Calculated properties

When the (001) face of BiTa6O10(AsO4)5 (space group P-4) (against: Si) is calculated with band alignment (HSE06, as a correction to r²SCAN+rVV10), the ΔEc vs Si (HSE06) is -3.32 eV, the hole barrier Φh from Si at the HSE06 level is 5.25 eV and the lowest barrier to carrier injection from silicon with the HSE06 hybrid functional is -3.32 eV.
When the (100) face of rock-salt quicklime (space group Fm-3m) (atoms: relaxed in HSE06, against: Si) is calculated with band alignment (HSE06, as a correction to r²SCAN+rVV10), the ΔEc vs Si (HSE06) is 4.61 eV, the hole barrier Φh from Si at the HSE06 level is -0.43 eV and the lowest barrier to carrier injection from silicon with the HSE06 hybrid functional is -0.43 eV.
We ran band alignment (HSE06, as a correction to r²SCAN+rVV10) on the (001) face of NaPrO2 (space group I41/amd) (against: Si) (remark: 4f levels left out) and found that its ΔEc vs Si (HSE06) is 4.40 eV, its hole barrier Φh from Si at the HSE06 level is -0.68 eV and its lowest barrier to carrier injection from silicon with the HSE06 hybrid functional is -0.68 eV.